Simulation summary

SCAN+rVV10 predicts that the (110) facet of Nb₅S₂ (space group I4/mmm, no. 139) (4.7 Å thick film) (remark: doubtful: it includes the strain energy of another functional's geometry) has a surface energy of 1.77 J m-2.